Compound; Space group; System; Method; Remark; Result
Al₂GaP₃; P3m1, #156; -2.4% biaxial strain parallel to (0001), zero out-of-plane strain; LDA; -; "directionally averaged hole effective mass (harmonic mean) 0.297 m_e; E_strain 16.79 meV atom⁻¹; average in-plane stress (σxx + σyy)/2 (tensile > 0) -5.914 GPa"
AlB₅N₆; Amm2, #38; P = 1 GPa; rev-vdW-DF2; doubtful; directionally averaged hole effective mass (harmonic mean) 1.152 m_e